Calculated properties

* MnCo2 (Fd-3m), on the lattice of TiCo2: r²SCAN mean nearest-neighbour distance 2.460 Å, average of the 16 shortest interatomic distances from the Mn site 2.758 Å
* AlIn5N4As2 (P3m1, trigonal), keeping the In5AlN4P2 lattice: r²SCAN mean nearest-neighbour distance 2.162 Å, average of the 4 shortest interatomic distances from the As site 2.521 Å
* RhPt4 (I4/m, tetragonal), keeping the Co4Rh lattice: r²SCAN mean nearest-neighbour distance 2.534 Å, average of the 12 shortest interatomic distances from the Pt site 2.546 Å
* anti-K2NiF4-type Bi2Ca4O, +1.5% strain along the [100] axis, no transverse cell relaxation: HSE06 mean nearest-neighbour distance 2.723 Å, min. Ca–1NN distance 2.372 Å, longest Ca–X distance (X = first-shell neighbor) 2.697 Å
* AlLuH6 (R-3m, rhombohedral), keeping the NdAlH6 lattice: PBEsol mean nearest-neighbour distance 1.816 Å, average of the 12 shortest interatomic distances from the Lu site 2.303 Å
* Ga2ZnBa (Cmcm, orthorhombic), keeping the SrZnGa2 lattice: PBEsol mean nearest-neighbour distance 2.749 Å, average of the 17 shortest interatomic distances from the Ba site 3.383 Å
* In2BrI, sheet: r²SCAN mean nearest-neighbour distance 3.049 Å, vertical distance between the top and bottom atoms 6.258 Å, unit-cell edge length a 4.265 Å, average of the 7 shortest interatomic distances from the In site 3.472 Å
* Sc4CoCu3 (P4/mmm), -3.6% biaxial strain in the (001) plane, other dimensions held: PBEsol mean nearest-neighbour distance 2.677 Å, min. Co–1NN distance 2.627 Å, longest Co–X distance (X = first-shell neighbor) 2.627 Å
* ordered Ga0.5Al0.5As (P-4m2, tetragonal), under +3.6% shear between [100] and [001]: PBEsol mean nearest-neighbour distance 2.437 Å, min. As–1NN distance 2.434 Å, longest As–X distance (X = first-shell neighbor) 2.474 Å
* Ni5Ge (C2/m), +2% biaxial strain in the (100) plane, other dimensions held: r²SCAN mean nearest-neighbour distance 2.465 Å, min. Ni–1NN distance 2.457 Å, longest Ni–X distance (X = first-shell neighbor) 2.568 Å
* Al2Ir2FeMnNb2 (P-4m2, tetragonal), under biaxial strain of +1.5% in the (001) plane, other dimensions fixed: PBEsol mean nearest-neighbour distance 2.647 Å, min. Fe–1NN distance 2.644 Å, longest Fe–X distance (X = first-shell neighbor) 2.649 Å
* Pb7S3SeTe3 (R3m), -4.5% biaxial strain in the (10-10) plane, other dimensions held: r²SCAN mean nearest-neighbour distance 2.979 Å, min. S–1NN distance 2.884 Å, longest S–X distance (X = first-shell neighbor) 2.999 Å
* high-temperature tetragonal NiLa2O4, under +3.6% shear between [100] and [001]: r²SCAN (remark: not the ground state) mean nearest-neighbour distance 2.131 Å, min. Ni–1NN distance 1.942 Å, longest Ni–X distance (X = first-shell neighbor) 1.943 Å
* ZnCu2GeS2Te2 (C2, monoclinic), under biaxial strain of +2.4% in the (001) plane, other dimensions fixed: HSE06 mean nearest-neighbour distance 2.414 Å, min. Cu–1NN distance 2.373 Å, longest Cu–X distance (X = first-shell neighbor) 2.377 Å
* SnHgAu2SSe3 (Cm, monoclinic), keeping the Ag2HgSnSSe3 lattice: PBEsol (remark: doubtful) mean nearest-neighbour distance 2.501 Å
* TiSnBr6 (C2/m, monoclinic), keeping the SnZrBr6 lattice: HSE06+D3 mean nearest-neighbour distance 2.571 Å, average of the 6 shortest interatomic distances from the Ti site 2.517 Å
* MnIn3Cd2S8 (R-3m, rhombohedral), keeping the Mg2In3MnS8 lattice: r²SCAN mean nearest-neighbour distance 2.505 Å, average of the 4 shortest interatomic distances from the Cd site 2.503 Å
* VWS4 (Cm, monoclinic), keeping the WMoS4 lattice: r2SCAN+D3(BJ) mean nearest-neighbour distance 2.359 Å, average of the 6 shortest interatomic distances from the V site 2.355 Å
* Mn7MgS4Se4 (P3m1, trigonal), keeping the MgZn7S4Se4 lattice: r²SCAN mean nearest-neighbour distance 2.387 Å, average of the 4 shortest interatomic distances from the Mn site 2.415 Å
* BiOBr, sheet: r²SCAN mean nearest-neighbour distance 2.617 Å, vertical distance between the top and bottom atoms 5.707 Å, unit-cell edge length a 3.918 Å, average of the 8 shortest interatomic distances from the Br site 3.329 Å
* Nb7Ni6 (R-3m), +2% uniaxial strain along [1-100], other dimensions held: r²SCAN mean nearest-neighbour distance 2.561 Å, min. Nb–1NN distance 2.552 Å, longest Nb–X distance (X = first-shell neighbor) 3.195 Å
* BaCs2Ge2Te4 (C2/m, monoclinic), keeping the Cs2BaSn2Te4 lattice: HSE06 mean nearest-neighbour distance 3.085 Å, average of the 5 shortest interatomic distances from the Ge site 3.075 Å
* KRbBrI (P4/mmm, tetragonal), under biaxial strain of +1.6% in the (110) plane, other dimensions fixed: PBEsol mean nearest-neighbour distance 3.459 Å, min. K–1NN distance 3.459 Å, longest K–X distance (X = first-shell neighbor) 3.573 Å
* InBO3 (R-3c, rhombohedral), keeping the FeBO3 lattice: r²SCAN mean nearest-neighbour distance 1.480 Å, average of the 6 shortest interatomic distances from the In site 2.044 Å